First-principles data

ordered Mg0.75Zn0.25O (Pm-3m, cubic) / r²SCAN / zz component of the Mg electric-field-gradient tensor in its principal axis system: -0.079 ×10²¹ V/m² / ηQ(Mg): 0.00 / magnitude of the Mg quadrupole coupling constant: 0.382 MHz / highest Mg NQR frequency: 0.114 MHz / zz component of the Zn electric-field-gradient tensor in its principal axis system: 0.00 ×10²¹ V/m²
Ba6TeSe3Cl2 (C2/m) / r²SCAN+rVV10 / zz component of the Te electric-field-gradient tensor in its principal axis system: -4.46 ×10²¹ V/m² / ηQ(Te): 0.03 / zz component of the Cl electric-field-gradient tensor in its principal axis system: 0.20 ×10²¹ V/m² / ηQ(Cl): 0.06 / magnitude of the Cl quadrupole coupling constant: 0.400 MHz / highest Cl NQR frequency: 0.200 MHz
W3NiB3 (Cmcm) / r²SCAN / zz component of the Ni electric-field-gradient tensor in its principal axis system: -2.50 ×10²¹ V/m² / ηQ(Ni): 0.94 / magnitude of the Ni quadrupole coupling constant: 9.78 MHz / highest Ni NQR frequency: 5.56 MHz
GaMo4Se8 (F-43m) / r²SCAN / zz component of the Ga electric-field-gradient tensor in its principal axis system: 0.48 ×10²¹ V/m² / ηQ(Ga): 0.39 / magnitude of the Ga quadrupole coupling constant: 1.98 MHz / highest Ga NQR frequency: 1.01 MHz / zz component of the Mo electric-field-gradient tensor in its principal axis system: -2.54 ×10²¹ V/m² / ηQ(Mo): 0.59